Simulation summary

| Compound | Space group | Functional | Result |
|---|---|---|---|
| W8Hg | I4/mmm | PBEsol | density of states within about 0.2 eV of the Fermi level 0.742 states/eV per atom |
| V2PdN | R3m | r2SCAN+rVV10 | density of states within about 0.2 eV of the Fermi level 0.647 states/eV per atom; mean Fermi velocity 3.059 10⁵ m/s |
| Ti3C2 | C2/m | PBEsol | density of states within about 0.2 eV of the Fermi level 0.418 states/eV per atom |
| Hf5Hg | P4/mmm | MS-PBEl | density of states within about 0.2 eV of the Fermi level 1.147 states/eV per atom |